Simulation summary

r²SCAN run on MnB4 (Pnnm), +0.75% uniaxial strain along [001] finished: density of states within about 0.2 eV of the Fermi energy = 0.108 states/eV per atom, spin polarization near the Fermi level = -7.89 %, maximum site-projected spin moment = 0.745 μ_B
r²SCAN run on hexagonal Ni7Cu2 (#189) (remark: doubtful) finished: average volume per atom = 10.8 Å^3/atom
OFR2 run on tetragonal CaZn2Si2 (#139), keeping the CaAu2Si2 lattice finished: density of states within about 0.2 eV of the Fermi energy = 0.161 states/eV per atom
HSE run on tetragonal MgMnSe2 (#123), pressure: 5 GPa (remark: not the ground state) finished: magnetic moment per atom = 1.25 Bohr magnetons per atom
GGA-PBEsol run on tetragonal MnRu2PdCo2 (#99) (remark: not the ground state) finished: formation energy per atom = 0.15 eV/atom
PET-OMAD-S (machine-learned potential) run on Sn7C3 (Cm) finished: compression modulus = 46 GPa
WC run on L12 FePd3, pressure: 2.5 GPa finished: magnetic moment per atom = 1.06 Bohr magnetons per atom [expt.: FePd3 (Cu3Au type, Pm-3m) at ambient pressure: saturation moment per atom = 1.1 μB (polycrystal, atomically ordered, extrapolated to 0 K, magnetisation)]
HSE06+D3 run on monoclinic C8H6S2 (#14) (remark: doubtful) finished: harmonic mean of the directional hole effective masses = 4.966 m_e
PET-MAD-S 1.6 (machine-learned potential) run on Mg3Zn3S4Se2 (P3m1) finished: c44 = 18.56 GPa, Poisson's ratio (Voigt–Reuss–Hill average) = 0.328, speed of sound (longitudinal, polycrystalline) = 5.167 km s⁻¹, polycrystalline shear wave velocity = 2.616 km s⁻¹, Debye temperature (elastic) = 310.4 K
EAM (force field) run on MgPd5Al2 (I4/mmm) (remark: doubtful: it relaxed to a cell whose proportions differ from the given one's by over 8%) finished: average volume per atom = 15.7 Å^3/atom
r2SCAN-L run on tetragonal Ni3AlSi2 (#123), pressure: 2.5 GPa finished: density of states within about 0.2 eV of the Fermi energy = 0.258 states/eV per atom
GGA-PBEsol run on LiAcFeH6 (P3m1), -1% uniaxial strain along [0001] finished: average volume per atom = 9.5 Å^3/atom
HSE run on C5FeTe5 (C2/c) finished: CBM effective mass = 1.86 m_e
TM run on K2CaSnO4 (P2/m) finished: formation energy per atom = -2.08 eV/atom
WC run on orthorhombic In4N2PSb (#38) finished: formation energy per atom = 0.10 eV/atom
GGA-PBEsol run on tetragonal SmB5C (#99), -0.5% (001) biaxial strain finished: strain perpendicular to the (001) plane = 0.072 %
r²SCAN run on tetragonal Ba2AlPbS6 (#123) finished: formation energy per atom = -1.16 eV/atom
TM run on Ca2Si3O8 (C2/m) finished: calculated min. direct gap = 4.677 eV
GW (G0W0@r2SCAN) run on orthorhombic Bi3NbO7 (#20), +2.4% (010) biaxial strain finished: calculated E_gap = 2.88 eV
GGA-PBEsol run on monoclinic Mn2Pt2Ni5 (#12) finished: calculated E_gap = 0.00 eV
PET-OMAD-S (machine-learned potential) run on orthorhombic ScAl2N3 (#38) (remark: without LO-TO splitting) finished: top zone-centre optical mode = 827 1/cm
GGA-PBEsol run on monoclinic Cd6S2Se3Te (#6), uniaxial strain ε = -0.8% along [001] finished: harmonic mean of the directional hole effective masses = 0.171 m_e, strain energy = 0.406 meV/atom, uniaxial tensile stress (negative in compression) = -0.469 GPa
rigid-ion Morse (force field) run on rhombohedral Mg3Al2O6 (#160) finished: GH = 31.09 GPa, polycrystalline Young's modulus (Hill) = 87.96 GPa, c11 = 216.4 GPa, c12 = 184.4 GPa, c13 = 113.7 GPa, c33 = 292.8 GPa
GGA-PBEsol run on tetragonal V3Ag2 (#139) finished: lowest zone-centre optic mode frequency (negative when imaginary) = 102.7 1/cm